- BaMgCu₂P₂ (space group No. 164), -0.5% biaxial strain in the (11-20) plane: r2SCAN meta-GGA lattice constant a 4.053 Å, c 7.812 Å, ρ_calc 5.221 g cm⁻³, mean nearest-neighbor separation 2.562 Å, shortest Cu–X distance (X in the first shell) 2.353 Å, first-shell Cu bond distance (max.) 2.363 Å
- Hf₆Al₃CN₂ (space group No. 12): r²SCAN-L computed bandgap 0.00 eV
- Na₂TlPSe₄ (space group No. 121): AK13 (remark: doubtful) hole effective mass (harmonic mean over directions) 1.857 m_0
- ordered ScSe₀.₅S₀.₅ (space group No. 166): DFT-LDA cell volume per atom 17.8 Å^3/atom
- BaMgAgGe2 (space group I-4m2): PET-OMAD-S (machine-learned potential) cell volume per atom 22.9 Å^3/atom
- BaAgI₅Br (space group No. 1): r2SCAN meta-GGA ΔE_f -1.00 eV per atom
- Ruddlesden–Popper Ba₃Hf₂S₇ (space group No. 139): PET-OMat-S (machine-learned potential) (remark: without LO-TO splitting) highest-frequency Γ mode without LO–TO splitting 365 cm^-1
- Li₂SiSe₃ (space group No. 9): r²SCAN+D3(BJ)-ATM (remark: doubtful) hole effective mass (harmonic mean over directions) 0.754 m_0
- ordered Hf₁.₅Zr₀.₅Al (space group No. 164), on the lattice of Hf3NbAl2: r2SCAN meta-GGA phonon-induced electrical resistivity parallel to the basal plane at 300 K 54.70 micro-ohm cm, phonon-induced electrical resistivity in the c direction at 300 K 33.03 micro-ohm cm, electron-phonon coupling strength λ 0.648, electron mean free path λ (300 K) 2.913 nm
- IrAl (space group Pm): HSE06 hybrid DFT computed bandgap 0.00 eV
- Hg2InAlI4 (space group P1), +0.75% biaxial strain in the (001) plane: GGA-PBEsol total energy per atom referenced to zero strain 0.348 meV atom⁻¹, mean in-plane stress (negative in compression) 0.201 GPa
- Ga2Te5 (space group I4/m), -2.4% biaxial strain in the (001) plane: GGA-PBEsol cell volume per atom 28.7 Å^3/atom